We ran r2SCAN on Ra2PaF11 (Ibam) and found that its electrons per atom (filled shells, Pa 6d) is 1.3, its band centre from the valence band top (filled shells, Pa 6d) is -2.43 eV, its electrons per atom (filled shells, Pa 5f) is 1.3, its band centre from the valence band top (filled shells, Pa 5f) is -1.51 eV, its electrons per atom (filled shells, F 2p) is 5.5 and its band centre from the valence band top (filled shells, F 2p) is -1.38 eV.
We ran r2SCAN on In2Mo3O12 (Pbcn) and found that its electrons per atom (filled shells, O 2p) is 4.8 and its band centre from the valence band top (filled shells, O 2p) is -1.65 eV.
When La14YZr (P4/mmm) is calculated with r2SCAN, the electrons per atom (filled shells, Zr 4d) is 2.8 and the band centre from the Fermi level (filled shells, Zr 4d) is -0.82 eV.
We ran r2SCAN on Ca2Ir4Ga3Ge (P-4m2) and found that its electrons per atom (filled shells, Ge 4s) is 1.4, its band centre from the Fermi level (filled shells, Ge 4s) is -9.37 eV, its electrons per atom (filled shells, Ge 4p) is 2.7 and its band centre from the Fermi level (filled shells, Ge 4p) is -4.17 eV.